* MgAl (Cmcm, No. 63): PBEsol (remark: doubtful) ⟨v$_{F}$⟩ 9.785 10⁵ m/s
* LaLuS$_{2}$ (R3m, No. 160): rSCAN (remark: doubtful) ⟨v$_{F}$⟩ 3.780 10⁵ m/s
* CaCuB (P$\bar{6}$m2, No. 187): r2SCAN (remark: doubtful) ⟨v$_{F}$⟩ 4.983 10⁵ m/s, ρλ product along [001] 19.73 10⁻¹⁶ Ω m²
* WMo (Fd-3m): r2SCAN (remark: doubtful) ⟨v$_{F}$⟩ 4.961 10⁵ m/s
* L12 Pt$_{3}$Ag (Pm$\bar{3}$m, No. 221), -1% [110] uniaxial strain: HSE06 ⟨v$_{F}$⟩ 5.528 10⁵ m/s, total energy per atom referenced to zero strain 1.017 meV/atom, uniaxial stress (tension positive) -2.076 GPa
* SrHfAu2 (P4/mmm): LDA (remark: doubtful) ⟨v$_{F}$⟩ 3.910 10⁵ m/s
* CaSn2Sb (P4/mmm): HSE06 (remark: doubtful) ⟨v$_{F}$⟩ 7.494 10⁵ m/s
* Al$_{2}$GeSi (Cm, No. 8): LDA (remark: doubtful) ⟨v$_{F}$⟩ 8.779 10⁵ m/s
* Zr$_{2}$PdGa (P4/mmm, No. 123): rev-vdW-DF2 (remark: doubtful) ⟨v$_{F}$⟩ 3.328 10⁵ m/s
* SrPtAuZn (R3m, No. 160), at the lattice parameters of SrPtCuZn: BEEF-vdW (remark: doubtful) ⟨v$_{F}$⟩ 7.047 10⁵ m/s
* TaAl3 (P4/mmm): r2SCAN ⟨v$_{F}$⟩ 6.573 10⁵ m/s
* rubidium monosilicide (RbSi) (P3m1, No. 156): LDA (remark: doubtful) ⟨v$_{F}$⟩ 3.540 10⁵ m/s